Calculations on Al3Co3Ni (R3m, no. 160) with PBEsol yield an a of 2.638 Å, a c lattice constant of 41.79 Å, a volumetric mass density of 6.258 g cm⁻³, a mean NN distance of 2.439 Å and a separation of the closest pair of atoms of 2.427 Å. With r2SCAN-L, we obtain for a neutral La vacancy in MgLa2Pd3As4 (P-4m2) (40-atom cell, from the pure elements) (remark: doubtful: it includes the strain energy of another functional's geometry) an E_form of 3.6 eV. Calculations on ordered Ge3Sn1.5Si0.5C3 (Pm, no. 6) with r²SCAN yield a formation energy from the elements of 0.6 eV atom⁻¹. With r²SCAN, we obtain for a Mg_Ge center (site 1 of 2) in ST12 germanium (1 in 48) a substitution energy E_sub of 1.4 eV. With PBEsol, we obtain for a Cd_Ag center (5-fold site) in Ag3Al4InLa2 (P-4m2, no. 115) (1 in 12) an electronic DOS in a window of about ±0.4 eV centered on the Fermi energy of 0.455 states/eV per atom. With r²SCAN, we obtain for the (010) facet of C2Hf3N3Ti2 (Imm2, no. 44) (6.7 Å film) a surface formation energy of 1.6 J/m². With r²SCAN, we obtain for the (100) facet of BaP2RhTi (I-4m2, no. 119) (5.9 Å film) an electronic DOS in a window of about ±0.2 eV centered on the Fermi energy of 0.684 states/eV per atom. Experiment gives bulk AlSb (zincblende, F-43m) a band gap of 1.6 eV (0 K). With HISS, we obtain for the (010) facet of aluminum antimonide (AlSb) (Cm, no. 8) (8.0 Å film) a computed band-gap energy of 0.0 eV.